{"formula": "(010) Al₃P₂As surface", "sg": "Imm2, no. 44", "case": "17.6 Å film", "xc": "r2SCAN", "electron affinity [eV]": 4.4}
{"formula": "(001) rock-salt yttrium bismuthide surface", "case": "9.5 Å film", "xc": "WC", "remark": "doubtful: it includes the strain energy of another functional's geometry", "surface energy [J/m^2]": 0.6}
{"formula": "spinel cadmium ferrite", "sg": "Fd3̄m, no. 227", "lab value": "formation enthalpy = -1065 kJ/mol, or -1.5769 eV/atom (298 K)", "xc": "PBE", "remark": "doubtful", "enthalpy of formation [eV per atom]": -1.1}
{"formula": "NbWS₂Se₂", "sg": "P6̄m2, no. 187", "case": "Bi substitutional on W, 1 in 4", "xc": "LDA", "remark": "doubtful: it includes the strain energy of another functional's geometry", "substitutional energy [eV]": 4.6}
{"formula": "PbSO3", "sg": "P21/m", "case": "(010) surface, 5.3 Å film", "xc": "HSE06@PBE", "electron affinity [eV]": 2.6}
{"formula": "(110) nickel surface", "sg": "Fm3̄m, no. 225", "case": "13.5 Å film", "xc": "PBEsol", "magnetic moment per atom [μ_B/atom]": 0.6}
{"formula": "yttrium niobate", "sg": "P2/c, no. 13", "xc": "AM05", "enthalpy of formation [eV per atom]": -3.2}
{"formula": "HfZrC₂", "sg": "P6̄m2, no. 187", "xc": "PBEsol", "mean density of states in a window of roughly ±0.2 eV centred on E_F [states/eV per atom]": 0.138}
{"formula": "aluminum nitride", "case": "Si substitutional on Al in a sheet, 1 in 16", "xc": "HSE06", "remark": "doubtful: the k-mesh, or the interpolation on it, may be too coarse", "calculated widest DOS gap near the Fermi level E_F [eV]": 3.807, "cell spin magnetic moment [μB]": 1, "maximum site-projected spin moment [μB]": 0.015}
{"formula": "(001) AuIn₂Sb₂ surface", "sg": "P2/c, no. 13", "case": "11.4 Å film", "xc": "PBEsol", "calculated E_gap [eV]": 0.0}
{"formula": "Sc₄O₃SeS₂", "sg": "C2, no. 5", "xc": "SevenNet-l3i5 (machine-learned potential)", "cell volume per atom [Å3/atom]": 17}
{"formula": "(100) HInO₂ surface", "sg": "Pmn2₁, no. 31", "case": "6.7 Å film", "xc": "PBE", "ionisation energy [eV]": 6.7}